Simulation summary

At the PET-OMat-S (machine-learned potential) level, Nb(Mo) in MoWS3Se [P3m1, trigonal] (on 1 of 4 sublattice sites) (remark: doubtful: it includes the strain energy of another functional's geometry) shows an energy of substitution of -0.3 eV.
According to PET-OMAD-S (machine-learned potential), Sb(As) in CuPt-ordered Ga2PAs [R3m, rhombohedral] (on 1 of 7 sublattice sites) has an energy of substitution of 0.7 eV.
At the LDA level, As(Se) (site 2 of 6) in Ta2Se3Te [P3m1, trigonal] (on 1 of 18 sublattice sites) (remark: doubtful: it includes the strain energy of another functional's geometry) shows an energy of substitution of 0.9 eV.
At the PBEsol level, Al(Ge) (9-fold site) in Pd6Ge2Si [P3, trigonal] (on 1 of 6 sublattice sites) shows an energy of substitution of -0.5 eV.
According to r2SCAN, Cr(W) in alpha-W (on 1 of 32 sublattice sites) has an energy of substitution of 0.6 eV.
At the PBEsol level, Sb substituting for Sn in SnSi3 [P-4m2] (1 in 8) shows an energy of substitution of 0.5 eV.
According to PET-OMAD-S (machine-learned potential), In(Si) (site 1 of 2) in PdPtSi2 [P21/m, monoclinic] (1 in every 16, with -3% equibiaxial strain parallel to (010) in the ordered crystal's frame) has an energy of substitution of 0.7 eV.
At the MACE-MPA-0 (machine-learned potential) level, As(Si) (site 1 of 3) in Ni4GeSi3 [Pm, monoclinic] (on 1 of 12 sublattice sites) shows an energy of substitution of 0.5 eV.